HISS run on wurtzite gallium nitride [#186], substitutional Mo on the Ga site, net magnetization 0 μB (q = +3), 1 μB (q = +2) (remark: this method missed its lab check) finished: (3+/2+) triple donor level above the valence band = 0.97 eV, (3+/2+) triple donor level below the conduction band = 3.09 eV
HISS run on 4H-silicon carbide, substitutional Ca on the Si site, Si_k site, net magnetic moment 1 μB when the charge is -1 and 0 μB when it is -2 (remark: this method missed its lab check) finished: (-/2-) double acceptor level above the valence band = 1.87 eV, (-/2-) double acceptor level below the conduction band = 1.81 eV
r2SCAN with HSE06 band edges run on alpha-quartz silica, substitutional Re on the Si site (remark: spin-orbit coupling matters here, and is left out; less sure for a partly filled d or f shell; an unsure finite-size correction; the host's gap may be too narrow) finished: (2+/+) double donor level above the valence band = 1.63 eV, (2+/+) double donor level below the conduction band = 6.16 eV
rev-vdW-DF2 run on substitutional defect Au_Pt in an unsupported 1T-PtSe2 sheet one monolayer thick (remark: such values missed their lab check) finished: (+/0) donor level above the valence band = 0.31 eV, (+/0) donor level below the conduction band = 0.99 eV, (+1/0) charge transition level relative to the vacuum level = -5.55 eV, (0/-) acceptor level above the valence band = 1.11 eV, (0/-) acceptor level below the conduction band = 0.19 eV, (0/-1) charge transition level relative to the vacuum level = -4.75 eV
DD-RSH-CAM run on HZO (HfZrO4) [#2], As interstitial defect, chemically ordered alloy (remark: a lower state may be missing; this method missed its lab check) finished: (3+/+) transition level above the valence band = 3.84 eV, (3+/+) transition level below the conduction band = 2.67 eV, (+/-) transition level above the valence band = 4.87 eV, (+/-) transition level below the conduction band = 1.65 eV, (-/3-) transition level above the valence band = 5.14 eV, (-/3-) transition level below the conduction band = 1.38 eV
r2SCAN run on monoclinic hafnium oxide, Mo interstitial defect, net magnetization 1 μB (q = +5), 2 μB (q = +4) (remark: the spin is unsure; an unsure charge correction; this method missed its lab check) finished: (5+/4+) transition level above the valence band = 0.70 eV, (5+/4+) transition level below the conduction band = 3.88 eV
r2SCAN run on zinc-blende gallium arsenide, As vacancy defect, net magnetization 1 μB (q = 0), 0 μB (q = -1) (remark: one charge is never the lowest (negative U); this method missed its lab check) finished: (0/-) acceptor level above the valence band = 0.48 eV, (0/-) acceptor level below the conduction band = 0.48 eV
dielectric-dependent range-separated hybrid r2SCAN run on substitutional defect H_Se in an unsupported 1T-SnSe2 sheet one monolayer thick (remark: depends on the cell's size; such values missed their lab check) finished: (0/-) acceptor level above the valence band = 2.00 eV, (0/-) acceptor level below the conduction band = 0.36 eV, (0/-1) charge transition level relative to the vacuum level = -5.04 eV
DD-r2SCAN run on hexagonal La2O3 [P-3m1], Al on La's site next to interstitial O, in its lowest form at each charge (remark: the pair may not be bound; not checked against measurements) finished: (0/2-) transition level above the valence band = 2.37 eV, pressure coefficient of the (0/-2) transition level relative to the valence band maximum = 24 meV/GPa, pressure coefficient of E_C − ε(0/-2) = -21 meV/GPa
DD-r2SCAN run on β-silicon nitride [#176], O interstitial defect, minimum-energy configuration at every charge state (remark: a doubtful state; not checked against measurements) finished: (0/2-) transition level above the valence band = 2.96 eV, pressure coefficient of the (0/-2) transition level relative to the valence band maximum = 4 meV/GPa, pressure coefficient of E_C − ε(0/-2) = 10 meV/GPa
rev-vdW-DF2 run on substitutional Ni on the Mo site in freestanding 2H-MoSe2 monolayer (remark: such values missed their lab check) finished: (+/0) donor level above the valence band = 0.11 eV, (+/0) donor level below the conduction band = 1.38 eV, (+1/0) charge transition level relative to the vacuum level = -5.42 eV, (0/-) acceptor level above the valence band = 0.92 eV, (0/-) acceptor level below the conduction band = 0.57 eV, (0/-1) charge transition level relative to the vacuum level = -4.61 eV
r2SCAN with HSE06 band edges run on indium gallium zinc oxide (ZnInGaO4) [#160], substitutional Rh on the Zn site (remark: less sure for a partly filled d or f shell; the host's gap may be too narrow) finished: (2+/+) double donor level above the valence band = 1.40 eV, (2+/+) double donor level below the conduction band = 1.62 eV, (+/0) donor level above the valence band = 2.97 eV, (+/0) donor level below the conduction band = 0.06 eV
G0W0@r2SCAN + r2SCAN relaxation energies run on α-gallium oxide, Co interstitial defect (remark: a lower state may be missing; less sure for a partly filled d or f shell; an unsure finite-size correction; the carriers may be the host's own; a charge may not be stable; the host's gap may be too narrow; not converged with the cell's size; not checked against measurements) finished: (4+/3+) transition level above the valence band = 0.33 eV
r2SCAN run on zinc-blende SiGe, complex of a F interstitial defect and a Si vacancy defect, atomically ordered alloy, net magnetization 2 μB/cell (q = -1), 1 μB/cell (q = -2) (remark: the same atoms are lower as another defect; the spin is unsure; one charge would lose its carrier to a band; this method missed its lab check) finished: (-/2-) double acceptor level above the valence band = 0.81 eV, (-/2-) double acceptor level below the conduction band = -0.04 eV
HSE06 run on 2H-tungsten diselenide [#194], H interstitial defect (remark: not checked against measurements) finished: (+/0) donor level above the valence band = 1.12 eV, (+/0) donor level below the conduction band = 0.40 eV
DD-r2SCAN run on silicon-I, complex of a H interstitial defect and a C interstitial defect, minimum-energy configuration at every charge state finished: (+/0) donor level above the valence band = 0.49 eV, pressure coefficient of the (+1/0) transition level relative to the valence band maximum = -10 meV/GPa, pressure coefficient of E_C − ε(+1/0) = -7 meV/GPa